First-principles data

Formula & Symmetry & Case & Functional & Result \\
\hline
MnCrF7 & C2 & - & r²SCAN+U+rVV10 & volume 11.2 A^3/atom \\
Nb3Ni & Pm-3n & - & r2SCAN & formation energy -0.07 eV atom⁻¹ \\
Lu2Ta5V3Fe20 & I-4m2 & - & r2SCAN & volume 13.7 A^3/atom \\
Ti2C & P42/nnm & no spin & r2SCAN & formation energy -0.12 eV atom⁻¹ \\
GdHf4Fe5 & P4/mmm & - & r2SCAN & calculated bandgap 0.00 eV \\
MnFeSi2 & P21 & (101) face & r2SCAN & workfunction 4.87 eV \\
MgMoF8 & P-3 & - & r²SCAN+rVV10 & volume 12.9 A^3/atom \\
Sr12Co5FeGa6As6O18 & C222 & - & r2SCAN & volume 15.1 A^3/atom \\
CrBi3As & P21 & - & r²SCAN+rVV10 & net spin moment 0.00 μB per atom \\
YMnNi4 & F-43m & - & r2SCAN & net spin moment 0.94 μB per atom \\
Tb2Zn3Ge5 & Pm & (201) surface & r2SCAN & surface formation energy 0.67 J/m^2 \\
Sc5Hf3Ni8 & Pm-3m & - & PBEsol & net spin moment 0.00 μB per atom \\
YReN3 & Pnma & (120) face & r2SCAN & surface formation energy 1.29 J/m^2 \\
Sr2AuSb & Fm-3m & - & HSE06 & calculated bandgap 0.85 eV \\
V7CrGa4N4 & C2/m & - & r2SCAN & net spin moment 0.00 μB per atom \\
BiAlO4 & I41md & - & r2SCAN & crystal density 7.38 g cm⁻³; ΔE vs. competing phases 97 meV/atom; cohesive energy 4.72 eV atom⁻¹ \\
Sr3MgGeP4 & P21/c & - & r2SCAN & calculated direct band gap 1.45 eV \\
PtHf2S5 & Cmcm & - & r²SCAN+rVV10 & crystal density 6.80 g cm⁻³; ΔE vs. competing phases 229 meV/atom; cohesive energy 5.61 eV atom⁻¹; electronic DOS g(EF) 0.35 per eV per atom \\
Nb3Mn3AlSi2 & P-62m & (0001) face & r2SCAN & surface formation energy 2.25 J/m^2 \\
WAl2As4 & P1 & - & r²SCAN+rVV10 & volume 20.2 A^3/atom \\
GdAG & Ia-3d & - & r2SCAN & K0 185 GPa \\
Nb4Mn6CoSi & P-3m1 & - & r2SCAN & maximum atomic magnetic moment μ_max 2.55 Bohr magnetons; Js 0.00 T; spin polarization ratio at the Fermi energy (absolute value) 0.00 %; energy of the lowest non-ferromagnetic order relative to the ferromagnetic state -62.2 meV per magnetic atom \\
TiMnGe2 & Pbam & - & r2SCAN & shear modulus 80 GPa; modulus of elasticity in tension 194 GPa \\
Cs3K2GeO3(NH)(NH2) & Pc & - & r2SCAN & net spin moment 0.00 μB per atom \\